Q: What does transition-state theory on optB88-vdW//r²SCAN+rVV10 give for the reaction O-H* + SiH3Me → O-SiH2Me* + H2 (SiH3Me = methylsilane) on amorphous Si2N2O slab bearing NH2 (1.7 nm⁻²), OH (3.4 nm⁻²) and NH (3.4 nm⁻²) (surface cell area 1.18 nm², p = 10 Pa) (remark: r2SCAN+rVV10 missed its lab check on sticking probabilities; its edge-sharing tetrahedra may be unusually reactive; one patch of a glass that a learned potential made; the slab has a lower form)?
A: The base-10 logarithm of the per-site net rate in s⁻¹ at 150 °C, assuming no competing reactions is -10.0, the base-10 logarithm of the per-site net rate in s⁻¹ at 250 °C, assuming no competing reactions is -8.0, the base-10 logarithm of the per-site net rate in s⁻¹ at 350 °C, assuming no competing reactions is -6.6 and the base-10 logarithm of the per-site net rate in s⁻¹ at 450 °C, assuming no competing reactions is -5.6.

Task: estimate the DD-r²SCAN result for a Cu dopant on an In site in bixbyite In2O3 (minimum-energy configuration at every charge state) (remark: the supercell may bias an open shell's anisotropy; not checked against measurements).
Answer: slope of the defect formation energy versus biaxial strain in the (001) plane (tensile positive) for charge state 0 101 meV/%, minimum ∂E_form/∂ε over orientations, uniaxial tension along [110] with lateral relaxation, charge state 0 26 meV/% and strain derivative of the defect formation energy for uniaxial stress along [110] (tensile strain positive), charge state 0, maximum over defect orientations 44 meV/%

Q: What does rev-vdW-DF2//r²SCAN+rVV10 give for the removal of one surface atom as InH3(g) on H adsorbed on clean InP(110), coverage 10.9 nm⁻² (in-plane supercell area: 1.47 nm2) (remark: not checked against measurements; a rebuilt layer, which a real surface needn't reach; an upper bound)?
A: The minimum removal energy over the sites sampled, any ligands coming from the surface is 2.87 eV.

Q: What does detailed balance with unit sticking on optB88-vdW//rev-vdW-DF2 give for adsorbed F atom on CoSi(100) with mixed Co–Si termination (remark: the same calculation in rev-vdW-DF2 missed its lab check on binding energies)?
A: The log₁₀ of the desorption rate coefficient in s⁻¹ at 200 °C is -38.4, the log₁₀ of the desorption rate coefficient in s⁻¹ at 300 °C is -29.2 and the log₁₀ of the desorption rate coefficient in s⁻¹ at 400 °C is -22.7.

Task: estimate the transition-state theory on rev-vdW-DF2//r²SCAN+rVV10 result for the reaction MoO2Cl2 → MoO2Cl* + Cl* at a full inhibitor layer of 1,3-dimethylimidazol-2-ylidene (bound by IMe → C5H7N2* + ½ H2; 2.6 per nm²) on pristine Mo(110) (surface cell area 1.54 nm², p = 10 Pa) (remark: not checked against measurements; an unconfirmed saddle; the inhibitors move aside, over an unknown barrier; with estimated vibrations).
Answer: base-10 logarithm of the per-site net rate in s⁻¹ at 250 °C, assuming no competing reactions 4.2, base-10 logarithm of the per-site net rate in s⁻¹ at 400 °C, assuming no competing reactions 4.2 and base-10 logarithm of the per-site net rate in s⁻¹ at 550 °C, assuming no competing reactions 3.9

Task: estimate the r²SCAN+rVV10 result for the band of the O-H stretch of hydrogen-bonded OH bonded to two Al (one mode per cell) at the reacting site before the step O-MoF5* + H2O → O-MoF4(OH)* + HF (earlier: MoF6 binds at O-H and loses F as HF) on hydroxyl-terminated α-Al2O3(0001) (15.3 μ-OH/nm²) (slab model with a cell area of 1.4 nm²).
Answer: average bond length for the stretching mode 0.958 Å, Cartesian harmonic force constant k coupling the two atoms along their bond 50.4 eV/Å² and H···F H-bond distance 1.98 Å

Q: What does LAK on r²SCAN geometries give for an O atom (bonded to 2 In and 2 Zn at 1.92 to 2.25 Å) in amorphous In-Ga-Zn-O (In:Ga:Zn = 5:1:6) (quenched, defect-free, sample ID 1) (remark: such values missed their lab check; a learned potential made the glass; the sign means little, as η is near 1)?
A: The ¹⁷O quadrupole coupling constant (C_Q) is -1.77 MHz.

Q: What does r²SCAN on r²SCAN+rVV10 geometries give for a Hf atom (in Cl2H2HfN; bonded to N and 2 Cl, and to 2 O of the surface) of the adsorbed product of the step O-HfCl3* + NH3 → O-HfCl2(NH2)* + HCl (earlier: HfCl4 binds at O-H and loses Cl as HCl) on (101)-oriented α-cristobalite SiO2 with a single-silanol surface concentration of 4.9 × 10¹⁴ cm⁻² (adsorption density 0.61 nm⁻²) (remark: the product may have lower forms)?
A: The Bader effective charge of hafnium in the ground state is 2.49 e, the Bader charge of Hf with the core hole (hole charge included) is 2.57 e and the core-hole-induced increase in the adsorbate's Bader electron count (overestimates CT) is 0.30.

Q: What does optB88-vdW//rev-vdW-DF2 give for the surface reaction RuF5* + AlH3* ⟶ AlH3F* + RuF4* on the Al-terminated RuAl(100) slab (remark: the same calculation in rev-vdW-DF2 missed its lab check)?
A: The activation barrier with respect to the separately adsorbed reactants is 0.76 eV.

Q: What does r²SCAN+rVV10 give for a free-standing rock-salt (Fm-3m) MgO(100) slab with 7 cation layers (uncovered surfaces, 3×3 periodic cell) (remark: not checked against measurements)?
A: The ⟨d_M–O⟩ for surface μ_5-O is 2.10 Å.

Q: What does optB88-vdW//rev-vdW-DF2 give for the surface reaction CH3C(CH2)(CH3)N_ads → CH3C(CH3)N_ads + CH2_ads on TaSi2(10-12), Si termination (remark: the same calculation in rev-vdW-DF2 missed its lab check; the barrier may be far too high, as the path may not begin at the reactant's lowest pose)?
A: The intrinsic activation energy of the surface step, from the adsorbed reactant is 1.40 eV.

Q: What does ωB97M-V/C-PCM//B3LYP-D4 give for the aqueous Si(OH)3-CH2SiH3 + H3PO4 reaction (Si-C cleavage, SiC or SiCO cluster model) (microsolvated by 3 extra waters, 1 mol/L etchant, direct reaction without forming an adduct, not the most favorable path found) (remark: this method missed its lab check)?
A: The overall free-energy barrier ΔG‡ (25 °C, largest climb from the reactants or any earlier minimum) is 156.9 kJ/mol.

Task: estimate the PBEsol (partly with r²SCAN force constants) + T-matrix result for a Cr dopant on a C site in β-SiC (+1 charge state with 3 unpaired electrons, Cr displaced to an interstitial-like position next to a vacancy) (remark: not checked against measurements; the defect's scattering is probably a little low; a weak resonance can come from the cell's size; leaves out scattering by the defect's spin or reorientation).
Answer: resonance frequency for phonon scattering 2.9 THz

Task: estimate the r²SCAN+rVV10 result for the band of the Si-Si stretch of SiH3 bonded to Si (mixed with the motion of the slab's own bonds; one mode per cell) at the reacting site after the step SiH4(g) → SiH3* + H* (at the two atoms of one dimer (bare Si and bare Si)) on clean 2×1-reconstructed Si(001) surface (slab model with a cell area of 2.4 nm²) (remark: not checked against measurements; this method's intensities are noisy on Si and Ge, and weak ones by twofold or more; the product may have lower forms).
Answer: I_IR per cell (E ⊥ surface) 0.3 km/mol

Task: estimate the RPBE result for the hcp Ru(0001)/3.5 S atoms per nm²/hcp Ru(0001) junction (written bottom/top, parallel close-packed rows) (remark: the same calculation in r2SCAN missed its lab check; an idealized interface; the parted faces rebuild).
Answer: lowest work of separation over all cuts 3.41 J m-2

Q: What does DFT-r2SCAN give for Mo on Si's site paired with one Si vacancy in Mo5Si3 (I4/mcm) (remark: not checked against measurements; a lower path may exist)?
A: The ΔV_m for basal-plane hops is 5.0 Å^3, the ν* (Vineyard), ⊥ c is 86 THz and the magnitude of the imaginary frequency at the saddle point for basal-plane migration is 2.7 THz.